{"formula": "CrMoW2N4", "sg": "No. 187", "case": "(11-20) surface, 5.6 Å film", "xc": "WC", "work function [eV]": 4.13}
{"formula": "NbTiCN", "sg": "No. 99", "case": "neutral point defect V_Nb (next to 1 C and 5 N), 32-atom cell", "xc": "PBEsol", "density of states within about 0.4 eV of the Fermi energy [states/eV per atom]": 0.349}
{"formula": "In2AuNiPd", "sg": "No. 156", "case": "neutral point defect Pd_In (next to 3 Au and 6 Pd), 30-atom cell, from the pure elements", "xc": "r²SCAN+rVV10", "E_f [eV]": 1.03}
{"formula": "Ta3Si", "sg": "No. 82", "xc": "TASK", "density of states within about 0.4 eV of the Fermi energy [states/eV per atom]": 0.542}
{"formula": "SnPbTe2", "sg": "No. 160", "case": "(11-20) surface, 8.8 Å film", "xc": "LDA", "EA [eV]": 3.97}
{"formula": "Sn2Zn2LaMg2", "sg": "No. 166", "case": "(11-20) surface, 4.7 Å film", "xc": "r²SCAN+SOC", "remark": "doubtful: it includes the strain energy of another functional's geometry", "surface formation energy [J/m2]": 0.67}
{"formula": "Bi2Te2Se", "sg": "No. 11", "case": "(010) surface, 8.7 Å film", "xc": "HSE12s", "remark": "doubtful: the cells may differ in a second way, such as a distortion that only some of them made, so their differences needn't come from the stated change", "theoretical band gap [eV]": 1.10, "experimental value": "bulk Bi2Te2Se (R-3m): band gap = 0.3 eV"}
{"formula": "TiNbCSn", "sg": "No. 187", "xc": "r²SCAN", "a [Å]": 3.178, "cell parameter along the c axis [Å]": 13.98}